Rb<sub>2</sub>OsO<sub>5</sub> in Pnma / r²SCAN / shear modulus: 14 GPa / Young's modulus: 34 GPa
Ta<sub>5</sub>B<sub>6</sub> in Cmmm / r²SCAN / shear modulus: 228 GPa / Young's modulus: 549 GPa
W<sub>4</sub>Ni<sub>2</sub>Rh<sub>3</sub>Ir<sub>7</sub> in P-4m2 / r²SCAN / shear modulus: 170 GPa / Young's modulus: 436 GPa
FeAlN2 in I-42d / r²SCAN / shear modulus: 91 GPa / Young's modulus: 235 GPa
Ni<sub>6</sub>SnSb in P-6m2 / r²SCAN / shear modulus: 73 GPa / Young's modulus: 194 GPa
Na2Ba4C12H7 in P-6m2 / r2SCAN+rVV10 / shear modulus: 54 GPa / Young's modulus: 132 GPa
InV<sub>2</sub>O<sub>5</sub> in Cmcm / r²SCAN / shear modulus: 65 GPa / Young's modulus: 173 GPa
GeTa<sub>2</sub>Te<sub>4</sub> in P2<sub>1</sub>/c / r2SCAN+rVV10 / shear modulus: 26 GPa / Young's modulus: 63 GPa
Rb<sub>2</sub>Hf<sub>6</sub>N<sub>9</sub> in P-31m / r²SCAN / shear modulus: 57 GPa / Young's modulus: 147 GPa
MoHg<sub>8</sub>P<sub>15</sub> in Cm / r2SCAN+rVV10 / shear modulus: 14 GPa / Young's modulus: 38 GPa
chalcopyrite cadmium silicon arsenide / r2SCAN+rVV10 / shear modulus: 34 GPa / Young's modulus: 89 GPa
ordered Ba<sub>0.2</sub>Ca<sub>0.8</sub>Te in P6<sub>3</sub>/mmc / r2SCAN+rVV10 / shear modulus: 24 GPa / Young's modulus: 61 GPa